Calculated properties

| Formula | Functional | Remark | Result |
|---|---|---|---|
| lone H ad-atom directly on TiN(100), with no layer in between | r²SCAN+rVV10 | - | closest Ti separation at the energetically most favourable adsorption site 1.76 angstrom; adsorption height at the most stable site, measured from the clean surface's topmost atom 1.84 angstrom; Bader charge in the most favourable adsorption site -0.53 e; Hirshfeld spin moment (absolute value) of the adsorbed atom at its global-minimum adsorption site 0.00 μ_B |
| Ti(0001) with a single Ti adatom | GGA-PBEsol | the program warned about an electronic state | closest Ti separation at the energetically most favourable adsorption site 2.22 angstrom; adsorption height at the most stable site, measured from the clean surface's topmost atom 1.80 angstrom; Hirshfeld spin moment (absolute value) of the adsorbed atom at its global-minimum adsorption site 1.16 μ_B |